HSE06 gives AuNSr₂ (R-3m, #166) a calculated lowest direct band-gap energy E_dir of 1.215 eV. HSE06 gives AgInO₈Te₂ (C2/m, #12) (-1.5% biaxial strain in the (001) plane) a calculated lowest direct band-gap energy E_dir of 2.055 eV, an energy relative to the unstrained structure of 1.831 meV atom⁻¹ and a mean biaxial stress (tension positive) of -1.129 GPa. PBEsol predicts that O₄SiSr₂ (P2₁/m, #11) has a calculated lowest direct band-gap energy E_dir of 4.570 eV. DD-RSH-CAM gives GeMg₂N₄Si (I-4, #82) a calculated lowest direct band-gap energy E_dir of 5.724 eV. DD-RSH-CAM predicts that Bi₄Cl₄OSSe₂ (Cm, #8) (+4.5% uniaxial strain along [001]) has a calculated lowest direct band-gap energy E_dir of 2.624 eV. DD-r2SCANH gives Cs₃S₂Se₂Ta (Fmm2, #42) (+1% biaxial strain in the (001) plane) a calculated lowest direct band-gap energy E_dir of 4.587 eV. revM06 gives MgHg5S2Te4 (P3m1) (at 6 GPa) a calculated lowest direct band-gap energy E_dir of 1.234 eV. HISS gives CCdN₂ (I-42d, #122) (-1.5% biaxial strain in the (100) plane) a calculated lowest direct band-gap energy E_dir of 4.861 eV, an energy relative to the unstrained structure of 1.639 meV atom⁻¹ and a mean biaxial stress (tension positive) of -1.028 GPa.